G0W0 with spin-orbit coupling gives AcMg3Sb3 (R-3) a calculated band gap of 1.44 eV.

r2SCAN meta-GGA predicts that Al8Co5Cu3 (Pm-3m) has a formation energy from the elements of -0.40 eV atom⁻¹.

r2SCAN meta-GGA gives Al3CrN12Ta3Zn5 (Pc) a density of 6.73 g/cm^3, an energy relative to competing phases of 63 meV atom⁻¹ and an energy of cohesion of 5.20 eV atom⁻¹.

r2SCAN meta-GGA predicts that Ca2GeS4Sr (P2_1/c) has a bulk modulus B0 of 46 GPa.

r2SCAN meta-GGA gives O26Sr23 (Pmmm) (remark: the magnetic order is undecided) a site magnetic moment (max.) of 0.24 Bohr magnetons, a Js of 0.03 T, a magnitude of the spin polarization at the Fermi level of 80 % and a ferromagnetic stabilization energy relative to the lowest competing magnetic order of 0.0 meV per magnetic atom.

r2SCAN meta-GGA predicts that Pd15Se2 (Pmma) has a density of 10.58 g/cm^3, an energy relative to competing phases of 28 meV atom⁻¹, an energy of cohesion of 3.99 eV atom⁻¹ and a total DOS at the Fermi energy of 1.06 per eV per atom.

rev-vdW-DF2 predicts that BiCuO2PbS (P4/nmm) has an average volume per atom of 17.7 Å3/atom.

r2SCAN+rVV10 predicts that Se3Sn2 (Pnma) has an average volume per atom of 27.9 Å3/atom.

r2SCAN meta-GGA gives TcSn15Ge31Si16S (P1) (remark: the magnetic order is undecided) a site magnetic moment (max.) of 2.02 Bohr magnetons, a Js of 0.02 T and a ferromagnetic stabilization energy relative to the lowest competing magnetic order of -1 meV per magnetic atom.

r2SCAN meta-GGA gives RhRu (Pmma) a density of 12.46 g/cm^3, an energy relative to competing phases of 38 meV atom⁻¹, an energy of cohesion of 5.84 eV atom⁻¹ and a total DOS at the Fermi energy of 1.08 per eV per atom.

r2SCAN meta-GGA predicts that BiLi8O12Pb2Tl (C2) has a magnetic moment of 0.00 Bohr magnetons per atom.

r2SCAN, against HSE06's band edges gives a substitutional Sb impurity at the Te site (SbTe) in Be7H4Te5 (P1) an acceptor level above the VBM of 0.80 eV and a depth of the defect's deepest level from the nearer band edge of 0.80 eV.

r2SCAN+rVV10 predicts that SbSe6Si2Tl (P-1) has an average volume per atom of 30.1 Å3/atom.

a search for surface states (r2SCAN+rVV10) gives AlGa7Sb8 (F-43m) a calculated in-gap extent of unoccupied surface states below the bulk CBM of 0.00 eV, a calculated in-gap extent of occupied surface states above the bulk VBM of 0.00 eV and a calculated energy range of the band gap covered by surface states of 0.00 eV.

r2SCAN meta-GGA gives Rb4Nb4SbO6(B2O5)3(BO3) (P1) an average volume per atom of 14.2 Å3/atom.

r2SCAN meta-GGA gives ScV2O4 (I41/amd) a formation energy from the elements of -2.95 eV atom⁻¹.

r2SCAN meta-GGA gives the (10-1) surface of MgHf2Ti3N6 (C2/m) a work function Φ of 2.34 eV.

HSE06, as a correction to r2SCAN+rVV10 predicts that wurtzite BeTe(10-10) surface (atoms: as cut, against: CdTe) has an ionization energy I from DFT-HSE06 of 5.17 eV and an EA (HSE06) of 2.26 eV.

r2SCAN+rVV10 gives Cd9Te7Se2 (F-43m) a modulus of elasticity in shear of 13 GPa and a Young's modulus of 35 GPa.

r2SCAN+rVV10 gives FNZn2 (I-42d) a magnetic moment of 0.00 Bohr magnetons per atom.

r2SCAN meta-GGA gives TaSiAs (Pnma) a density of 9.77 g/cm^3, an energy relative to competing phases of 79 meV atom⁻¹, an energy of cohesion of 5.61 eV atom⁻¹ and a total DOS at the Fermi energy of 0.14 per eV per atom.

derived from HSE06, and from the study of doping limits (r2SCAN, against HSE06's band edges) predicts that MgSiSr (Pnma) has an energy difference between the n-type and p-type doping limits of 1.59 eV.

r2SCAN+rVV10 predicts that Ag2Cl4Mg (Fd-3m) has an average volume per atom of 23.3 Å3/atom.

r2SCAN meta-GGA gives CdGeNa2O4 (Pc) an average volume per atom of 14.5 Å3/atom.